DFT results

At the HSE06 ΔSCF on r2SCAN+rVV10 geometries level, an O atom (in C3H10NOSi; bonded to H and Si; accepting an H bond from O, donating an H bond to O) of the adsorbed product of the step O-SiMe2(NMe2)* + H2O → O-SiMe(NMe2)(OH)* + CH4 (earlier: SiMe2(NMe2)2 binds at O-H and loses NMe2 as HNMe2) on (101) surface of α-cristobalite SiO2 with a single-silanol density of 4.9 nm⁻² (θ = 0.61 nm⁻²) (remark: its lab check passed, but had no case like this; the product may have lower forms) shows a core-level O 1s binding energy (from the vacuum level of the adsorbate-free surface, calibrated to one measured line) of 538.16 eV and a core-level O 1s binding-energy shift (relative to the substrate's own line) of 0.20 eV. According to HSE06 ΔSCF on r2SCAN+rVV10 geometries, a surface O atom (bonded to Hf, and to Hf of the adsorbate; accepting an H bond from O; level with the adsorbate-free surface's top heavy atom) beside the adsorbed product of the step O-Hf(C5H5)(NMe2)2* + O3 → O-Hf(NMe2)2(C5H5O3)* (earlier: HfCp(NMe2)3 binds at O-H and loses NMe2 as HNMe2) on hydroxylated m-HfO2(-111) slab with 2.3 singly coordinated and 2.3 bridge-bonded OH groups per nm² of surface (θ = 0.76 nm⁻²) (remark: its lab check passed, but had no case like this; the product may have lower forms) has a core-level O 1s binding energy (from the vacuum level of the adsorbate-free surface, calibrated to one measured line) of 535.00 eV and a core-level O 1s binding-energy shift (relative to the substrate's own line) of -0.19 eV. At the r2SCAN ΔSCF on r2SCAN+rVV10 geometries level, a surface O atom (bonded to 2 Al, and to Zn of the adsorbate; accepting an H bond from O; 0.1 Å below the adsorbate-free surface's top heavy atom) beside the adsorbed product of the step O-H* + ZnEt2 → O-ZnEt* + C2H6 on hydroxylated α-Al2O3(0001) (15.3 bridging OH/nm²) (θ = 0.73 nm⁻²) (remark: its lab check passed, but had no case like this; the product may have lower forms) shows a core-level O 1s binding energy (from the vacuum level of the adsorbate-free surface, calibrated to one measured line) of 533.45 eV, a core-level O 1s binding-energy shift (relative to the substrate's own line) of -0.79 eV, an initial-state part of the O 1s shift (relative to the substrate's own line) of -0.86 eV and a final-state (screening) part of the O 1s shift (relative to the substrate's own line) of 0.07 eV.